Computed values

We ran r2SCAN meta-GGA on Si substituting for Co at the Σ3 (112)[1-10] symmetric tilt grain boundary in fluorite CoSi2 (substituting on the most open Co site, one antisite atom per 1.04 nm²) (remark: not checked against measurements) and found that its E_seg relative to a substitutional site in bulk CoSi2 (negative if bound) is 0.37 eV.